Relaxed structures from a DFT study of interstitial Ga at the 90° Shockley partial in Si (Fd-3m)

They can include metastable forms and reference structures, such as a clean host or a free molecule. Learned potentials proposed many of the starting structures, and made any amorphous part.

The defect in the dipole's cell (GaSi576, charge -1), relaxed in r2SCAN:
577
Lattice="18.8602 -18.9094 0.0129 21.0645 18.9094 -0.0214 0 0 15.3992" pbc="T T T"
Si 19.645 -16.15 0.017
Si 21.833 -15.347 0.018
Si 15.071 -12.999 0.013
Si 21.739 -12.99 0.013
Si 17.291 -12.207 0.016
Si 23.924 -12.159 0.012
Si 10.558 -9.85 0.015
Si 17.253 -9.845 0.012
Si 23.895 -9.817 0.009
Si 19.475 -9.063 0.012
Si 19.495 -6.707 0.013
Si 26.118 -6.692 0.003
Si 8.264 -5.879 0.009
Si 15.065 -5.896 0.006
Si 21.717 -5.921 0.011
Si 28.334 -5.928 0.025
Si 21.8 -3.571 0.014
Si 28.382 -3.58 0.038
Si 15.163 -3.533 0.006
Si 3.684 -2.757 0.018
Si 17.43 -2.76 0.007
Si 24.021 -2.79 0.01
Si 17.734 -0.413 0.015
Si 1.09 0.397 0.027
Si 19.964 0.395 0
Si 20.269 2.741 0.01
Si 34.022 2.703 0.009
Si 7.345 2.793 0.001
Si 13.752 2.892 0.018
Si 22.512 3.546 0.01
Si 29.315 3.488 0.045
Si 36.23 3.546 0.002
Si 15.963 3.6 0.009
Si 16.024 5.936 0.01
Si 22.63 5.902 0.006
Si 29.379 5.889 0.02
Si 18.236 6.705 0.005
Si 24.871 6.684 0.007
Si 31.625 6.666 -0.003
Si 24.902 9.05 0.003
Si 11.644 9.066 -0.009
Si 18.255 9.051 0.005
Si 13.851 9.826 0.025
Si 20.463 9.846 -0.001
Si 27.134 9.835 0.013
Si 20.427 12.202 -0.004
Si 27.109 12.209 0
Si 16.025 12.932 -0.012
Si 22.635 12.994 -0.006
Si 22.541 15.353 -0.009
Si 18.111 16.131 -0.013
Si 30.601 -2.846 0.148
Si 3.355 -0.397 0.079
Si 7.635 0.43 0.071
Si 13.826 12.16 0.056
Si 13.353 0.61 0.264
Si 31.207 -0.617 0.661
Si 11.14 0.618 1.256
Si 33.396 -0.611 1.683
Si 11.722 -3.425 1.806
Si 10.585 2.87 1.76
Si 16.328 -16.148 1.94
Si 18.528 -15.346 1.943
Si 18.422 -12.991 1.938
Si 25.026 -12.956 1.923
Si 13.899 -12.252 1.936
Si 20.629 -12.2 1.937
Si 13.891 -9.861 1.929
Si 20.589 -9.846 1.934
Si 27.185 -9.814 1.908
Si 16.127 -9.066 1.939
Si 29.404 -9.091 1.927
Si 9.434 -9.035 1.942
Si 22.797 -9.046 1.936
Si 29.396 -6.77 1.935
Si 16.156 -6.692 1.942
Si 22.815 -6.699 1.934
Si 9.439 -6.634 1.93
Si 18.397 -5.915 1.94
Si 25.029 -5.916 1.927
Si 11.686 -5.822 1.869
Si 18.496 -3.555 1.945
Si 25.103 -3.568 1.929
Si 4.839 -3.533 1.948
Si 33.759 -2.907 1.931
Si 20.736 -2.763 1.94
Si 14.054 -2.703 1.91
Si 20.988 -0.414 1.939
Si 27.542 -0.443 1.876
Si 23.227 0.402 1.912
Si 37.72 0.402 1.913
Si 23.61 2.738 1.927
Si 4.08 2.762 1.933
Si 16.977 2.751 1.939
Si 32.737 3.393 1.92
Si 19.203 3.541 1.937
Si 25.892 3.503 1.935
Si 6.232 3.611 1.905
Si 12.72 3.729 1.923
Si 32.726 5.808 1.917
Si 19.309 5.896 1.931
Si 25.999 5.878 1.921
Si 12.741 6.037 1.932
Si 14.957 6.737 1.935
Si 21.532 6.696 1.93
Si 8.345 6.772 1.863
Si 28.272 9.04 1.938
Si 14.957 9.065 1.945
Si 21.564 9.055 1.927
Si 17.159 9.842 1.93
Si 23.787 9.847 1.926
Si 17.122 12.185 1.928
Si 23.761 12.211 1.923
Si 19.314 12.985 1.922
Si 25.984 13.011 1.926
Si 19.216 15.336 1.914
Si 21.401 16.142 1.914
Si 21.09 18.501 1.924
Si 31.591 -6.005 2.018
Si 27.32 -2.798 1.952
Si 7.062 -2.704 1.956
Si 14.534 -0.377 2.01
Si 4.485 0.415 2
Si 16.748 0.398 1.964
Si 30.387 2.658 2.02
Si 28.253 6.648 1.963
Si 31.574 -3.677 2.087
Si 6.798 -0.337 2.107
Si 29.797 0.33 2.297
Si 11.241 -0.341 3.464
Si 34.282 0.345 3.688
Si 9.474 3.687 3.695
Si 26.085 -9.066 3.841
Si 12.775 -9.03 3.845
Si 12.79 -6.633 3.824
Si 10.662 -2.647 3.754
Si 24.272 -0.411 3.826
Si 36.586 -0.417 3.788
Si 1.11 0.404 3.845
Si 26.483 0.391 3.782
Si 33.987 2.708 3.824
Si 13.695 2.782 3.83
Si 36.212 3.533 3.833
Si 9.453 6.012 3.765
Si 31.611 6.639 3.85
Si 24.882 6.686 3.845
Si 24.917 9.06 3.845
Si 20.418 12.191 3.848
Si 27.151 12.256 3.847
Si 22.625 12.984 3.846
Si 22.524 15.341 3.84
Si 18.113 16.143 3.838
Si 19.651 -16.147 3.868
Si 21.837 -15.342 3.869
Si 15.065 -13.011 3.857
Si 21.735 -12.992 3.862
Si 17.287 -12.216 3.861
Si 23.927 -12.192 3.858
Si 10.551 -9.868 3.861
Si 17.257 -9.852 3.859
Si 23.886 -9.85 3.857
Si 19.48 -9.064 3.859
Si 19.507 -6.707 3.858
Si 26.081 -6.738 3.852
Si 28.296 -6.032 3.853
Si 15.047 -5.873 3.865
Si 21.728 -5.91 3.858
Si 8.326 -5.802 3.863
Si 28.312 -3.723 3.863
Si 21.826 -3.558 3.855
Si 34.824 -3.62 3.883
Si 15.12 -3.498 3.873
Si 8.315 -3.387 3.854
Si 3.659 -2.766 3.863
Si 24.048 -2.762 3.852
Si 17.406 -2.748 3.871
Si 3.341 -0.405 3.869
Si 17.707 -0.399 3.933
Si 13.437 0.424 3.902
Si 19.962 0.394 3.894
Si 20.274 2.742 3.862
Si 26.987 2.709 3.878
Si 7.301 2.895 3.856
Si 22.521 3.542 3.853
Si 15.913 3.55 3.86
Si 29.363 5.825 3.907
Si 16.002 5.903 3.86
Si 22.638 5.903 3.85
Si 18.219 6.683 3.854
Si 11.647 6.775 3.853
Si 18.244 9.033 3.851
Si 11.638 9.096 3.86
Si 13.858 9.818 3.876
Si 20.452 9.835 3.852
Si 27.154 9.865 3.855
Si 13.84 12.141 3.907
Si 16.023 12.949 3.863
Si 30.451 -2.868 4.018
Si 29.318 3.43 3.974
Si 7.711 0.605 4.123
Si 29.886 -0.622 4.536
Si 9.914 0.61 5.125
Si 27.674 -0.606 5.522
Si 10.452 2.855 5.628
Si 11.711 -3.436 5.739
Si 33.419 -0.433 5.704
Si 37.711 0.396 5.706
Si 8.359 6.752 5.715
Si 21.113 18.509 5.744
Si 16.302 -16.155 5.783
Si 18.511 -15.356 5.79
Si 18.414 -12.998 5.789
Si 25.025 -12.942 5.797
Si 13.938 -12.208 5.782
Si 20.622 -12.208 5.789
Si 20.583 -9.853 5.787
Si 13.911 -9.833 5.769
Si 27.192 -9.824 5.761
Si 16.144 -9.052 5.781
Si 22.79 -9.058 5.781
Si 29.397 -9.059 5.795
Si 9.432 -9.045 5.787
Si 16.172 -6.686 5.779
Si 22.805 -6.712 5.784
Si 29.389 -6.735 5.802
Si 9.437 -6.646 5.784
Si 31.597 -5.999 5.84
Si 18.413 -5.91 5.783
Si 25.015 -5.939 5.778
Si 11.68 -5.832 5.763
Si 18.519 -3.554 5.782
Si 25.07 -3.603 5.781
Si 4.824 -3.55 5.779
Si 27.28 -2.889 5.77
Si 20.765 -2.755 5.783
Si 33.7 -2.797 5.779
Si 7.032 -2.707 5.77
Si 14.014 -2.698 5.821
Si 21.059 -0.409 5.795
Si 4.326 0.409 5.82
Si 23.293 0.403 5.779
Si 16.964 2.746 5.789
Si 23.606 2.749 5.782
Si 4.085 2.774 5.782
Si 19.197 3.536 5.783
Si 25.875 3.533 5.784
Si 32.855 3.509 5.78
Si 6.241 3.633 5.8
Si 12.666 3.584 5.756
Si 12.708 5.931 5.764
Si 19.306 5.894 5.779
Si 25.982 5.896 5.778
Si 32.783 5.882 5.771
Si 14.923 6.694 5.784
Si 21.534 6.687 5.776
Si 28.235 6.667 5.804
Si 14.94 9.034 5.798
Si 21.564 9.047 5.774
Si 28.265 9.052 5.784
Si 17.15 9.811 5.777
Si 23.788 9.834 5.772
Si 17.124 12.152 5.773
Si 23.757 12.199 5.767
Si 19.309 12.984 5.771
Si 25.977 12.996 5.77
Si 19.22 15.341 5.765
Si 21.408 16.145 5.766
Si 31.57 -3.676 5.89
Si 6.533 -0.372 5.882
Si 16.583 0.405 5.855
Si 30.632 2.68 5.881
Si 14.264 -0.338 5.951
Si 31.233 0.372 6.152
Si 9.819 -0.37 7.31
Si 26.76 0.34 7.548
Si 10.412 -2.679 7.596
Si 24.442 -0.411 7.648
Si 34.518 0.37 7.594
Si 9.47 3.679 7.588
Si 9.445 6.002 7.642
Si 19.647 -16.149 7.715
Si 21.834 -15.346 7.718
Si 15.071 -12.997 7.712
Si 21.74 -12.989 7.713
Si 17.292 -12.203 7.715
Si 23.925 -12.158 7.712
Si 10.55 -9.863 7.715
Si 17.257 -9.839 7.712
Si 23.895 -9.816 7.709
Si 12.783 -9.052 7.696
Si 19.482 -9.054 7.712
Si 26.103 -9.032 7.687
Si 12.812 -6.668 7.675
Si 19.509 -6.695 7.713
Si 26.118 -6.692 7.703
Si 8.263 -5.881 7.708
Si 15.064 -5.899 7.706
Si 21.734 -5.903 7.711
Si 28.331 -5.922 7.724
Si 28.371 -3.575 7.733
Si 34.807 -3.636 7.68
Si 8.19 -3.508 7.698
Si 15.164 -3.534 7.706
Si 21.836 -3.545 7.712
Si 3.685 -2.756 7.718
Si 17.434 -2.759 7.708
Si 24.069 -2.75 7.705
Si 17.742 -0.412 7.716
Si 36.729 -0.412 7.658
Si 1.095 0.398 7.727
Si 19.979 0.396 7.7
Si 20.273 2.743 7.709
Si 27.026 2.698 7.669
Si 34.016 2.705 7.707
Si 7.345 2.793 7.701
Si 13.75 2.893 7.718
Si 29.33 3.438 7.741
Si 22.52 3.542 7.709
Si 36.226 3.548 7.7
Si 15.961 3.602 7.709
Si 29.367 5.835 7.717
Si 16.023 5.938 7.71
Si 22.63 5.9 7.705
Si 31.61 6.648 7.696
Si 11.649 6.744 7.684
Si 18.236 6.705 7.704
Si 24.871 6.681 7.706
Si 24.901 9.047 7.702
Si 11.642 9.068 7.692
Si 18.255 9.051 7.705
Si 13.85 9.825 7.723
Si 20.463 9.846 7.699
Si 27.135 9.83 7.712
Si 20.427 12.201 7.695
Si 27.109 12.205 7.699
Si 16.021 12.938 7.687
Si 22.636 12.993 7.694
Si 22.543 15.352 7.69
Si 18.105 16.132 7.685
Si 30.59 -2.852 7.85
Si 3.358 -0.397 7.779
Si 7.635 0.43 7.771
Si 13.824 12.158 7.753
Si 13.348 0.61 7.964
Si 31.136 -0.606 8.334
Si 11.137 0.619 8.957
Si 33.338 -0.608 9.35
Si 11.72 -3.426 9.505
Si 10.583 2.871 9.461
Si 16.33 -16.146 9.635
Si 18.53 -15.344 9.64
Si 18.424 -12.988 9.637
Si 25.027 -12.956 9.623
Si 13.897 -12.254 9.635
Si 20.631 -12.197 9.636
Si 13.891 -9.862 9.628
Si 20.594 -9.842 9.633
Si 27.184 -9.813 9.609
Si 16.129 -9.063 9.638
Si 29.401 -9.087 9.629
Si 9.433 -9.039 9.641
Si 22.801 -9.04 9.635
Si 29.391 -6.765 9.636
Si 16.161 -6.689 9.641
Si 22.824 -6.69 9.635
Si 9.437 -6.636 9.629
Si 18.405 -5.909 9.639
Si 25.038 -5.903 9.629
Si 11.685 -5.824 9.568
Si 25.125 -3.551 9.632
Si 4.839 -3.533 9.647
Si 18.51 -3.548 9.643
Si 33.745 -2.898 9.623
Si 20.756 -2.752 9.635
Si 14.053 -2.704 9.608
Si 21.045 -0.403 9.621
Si 27.606 -0.418 9.595
Si 23.314 0.392 9.576
Si 37.723 0.404 9.603
Si 23.629 2.739 9.624
Si 4.081 2.762 9.633
Si 16.976 2.751 9.637
Si 32.733 3.389 9.624
Si 19.203 3.541 9.634
Si 25.917 3.498 9.617
Si 6.232 3.611 9.605
Si 12.719 3.73 9.623
Si 32.723 5.804 9.617
Si 19.309 5.896 9.63
Si 25.996 5.872 9.622
Si 12.74 6.038 9.631
Si 14.957 6.737 9.635
Si 21.533 6.694 9.63
Si 8.344 6.773 9.563
Si 28.272 9.03 9.636
Si 14.957 9.066 9.645
Si 21.564 9.054 9.626
Si 17.159 9.842 9.628
Si 23.788 9.845 9.625
Si 17.122 12.184 9.622
Si 23.761 12.21 9.622
Si 19.313 12.985 9.62
Si 25.984 13.01 9.624
Si 19.216 15.336 9.609
Si 21.401 16.142 9.612
Si 21.092 18.501 9.619
Si 31.589 -6.013 9.716
Si 27.342 -2.774 9.662
Si 7.062 -2.704 9.655
Si 14.531 -0.377 9.706
Si 4.487 0.416 9.7
Si 16.746 0.398 9.659
Si 30.385 2.652 9.725
Si 28.255 6.632 9.658
Si 31.571 -3.69 9.779
Si 6.799 -0.337 9.807
Si 29.816 0.347 9.99
Si 11.24 -0.341 11.163
Si 34.279 0.338 11.352
Si 9.474 3.687 11.396
Si 26.086 -9.061 11.541
Si 12.776 -9.029 11.545
Si 12.791 -6.632 11.523
Si 10.662 -2.647 11.453
Si 24.29 -0.407 11.54
Si 36.586 -0.417 11.472
Si 1.109 0.405 11.542
Si 26.506 0.392 11.49
Si 33.995 2.702 11.516
Si 13.695 2.782 11.528
Si 22.526 3.538 11.548
Si 36.217 3.531 11.53
Si 9.453 6.012 11.465
Si 31.612 6.641 11.55
Si 24.883 6.685 11.545
Si 18.244 9.033 11.55
Si 24.917 9.06 11.545
Si 20.418 12.191 11.546
Si 27.151 12.256 11.544
Si 22.625 12.984 11.544
Si 22.523 15.341 11.538
Si 18.115 16.143 11.532
Si 19.652 -16.146 11.566
Si 21.837 -15.341 11.569
Si 15.066 -13.012 11.555
Si 21.736 -12.99 11.562
Si 17.288 -12.215 11.559
Si 23.928 -12.19 11.558
Si 10.551 -9.866 11.561
Si 17.258 -9.851 11.558
Si 23.887 -9.847 11.557
Si 19.482 -9.062 11.558
Si 19.51 -6.704 11.558
Si 26.083 -6.731 11.555
Si 28.298 -6.022 11.56
Si 15.047 -5.873 11.563
Si 21.733 -5.906 11.558
Si 8.326 -5.801 11.563
Si 28.318 -3.71 11.572
Si 21.833 -3.553 11.557
Si 34.826 -3.622 11.566
Si 15.121 -3.498 11.569
Si 8.315 -3.387 11.553
Si 3.659 -2.766 11.562
Si 24.058 -2.756 11.554
Si 17.408 -2.748 11.566
Si 3.341 -0.405 11.568
Si 17.714 -0.4 11.62
Si 13.437 0.424 11.6
Si 19.974 0.393 11.568
Si 20.278 2.741 11.557
Si 26.992 2.715 11.58
Si 7.3 2.895 11.557
Si 15.913 3.551 11.559
Si 29.365 5.829 11.614
Si 16.002 5.903 11.559
Si 22.639 5.901 11.55
Si 18.219 6.683 11.553
Si 11.647 6.776 11.552
Si 11.638 9.097 11.559
Si 13.858 9.817 11.577
Si 20.453 9.835 11.551
Si 27.154 9.865 11.551
Si 13.84 12.14 11.606
Si 16.024 12.947 11.556
Si 30.465 -2.869 11.712
Si 29.323 3.433 11.674
Si 7.711 0.605 11.823
Si 29.933 -0.612 12.187
Si 9.914 0.61 12.824
Si 27.663 -0.589 13.261
Si 10.452 2.854 13.327
Si 11.712 -3.434 13.438
Si 33.484 -0.462 13.386
Si 37.706 0.394 13.399
Si 8.359 6.753 13.415
Si 21.111 18.509 13.44
Si 16.304 -16.157 13.482
Si 18.512 -15.357 13.489
Si 18.414 -12.999 13.488
Si 25.025 -12.941 13.496
Si 13.943 -12.207 13.481
Si 20.622 -12.207 13.488
Si 20.583 -9.852 13.486
Si 13.911 -9.832 13.469
Si 27.192 -9.823 13.46
Si 16.144 -9.053 13.481
Si 22.791 -9.057 13.481
Si 29.398 -9.06 13.494
Si 9.434 -9.041 13.487
Si 16.169 -6.688 13.478
Si 22.805 -6.71 13.485
Si 29.392 -6.736 13.502
Si 9.438 -6.643 13.484
Si 31.599 -5.999 13.54
Si 18.409 -5.914 13.481
Si 25.016 -5.931 13.481
Si 11.681 -5.83 13.462
Si 4.823 -3.55 13.478
Si 18.511 -3.558 13.48
Si 25.073 -3.592 13.488
Si 27.289 -2.88 13.489
Si 20.753 -2.761 13.479
Si 33.719 -2.821 13.475
Si 7.032 -2.707 13.469
Si 14.016 -2.697 13.519
Si 21.028 -0.414 13.485
Si 4.324 0.409 13.52
Si 16.588 0.405 13.547
Si 23.245 0.407 13.46
Si 16.965 2.745 13.486
Si 23.595 2.746 13.486
Si 4.084 2.774 13.481
Si 19.2 3.535 13.48
Si 25.858 3.538 13.473
Si 32.88 3.514 13.477
Si 6.24 3.633 13.5
Si 12.667 3.584 13.455
Si 12.709 5.93 13.462
Si 19.307 5.893 13.478
Si 25.984 5.901 13.481
Si 32.787 5.888 13.47
Si 14.923 6.694 13.485
Si 21.534 6.687 13.475
Si 28.234 6.682 13.503
Si 14.94 9.034 13.499
Si 21.563 9.047 13.473
Si 28.264 9.061 13.483
Si 17.15 9.811 13.476
Si 23.788 9.835 13.472
Si 17.125 12.152 13.47
Si 23.756 12.199 13.467
Si 19.31 12.984 13.469
Si 25.977 12.995 13.468
Si 19.22 15.342 13.462
Si 21.408 16.145 13.464
Si 31.579 -3.675 13.586
Si 6.533 -0.372 13.582
Si 14.268 -0.337 13.646
Si 30.649 2.699 13.58
Si 31.314 0.36 13.818
Si 9.82 -0.37 15.01
Ga 29.023 0.759 15.098
Si 10.413 -2.678 15.296
Si 26.488 0.322 15.28
Si 34.533 0.368 15.296
Si 9.471 3.679 15.287
Si 9.445 6.002 15.341
Si 12.788 -9.043 15.396
Si 26.103 -9.033 15.386
Si 12.815 -6.663 15.374
Si 34.817 -3.644 15.384
Si 8.191 -3.506 15.397
Si 24.248 -0.449 15.38
Si 36.74 -0.413 15.36
Si 26.972 2.707 15.375
Si 11.651 6.742 15.383
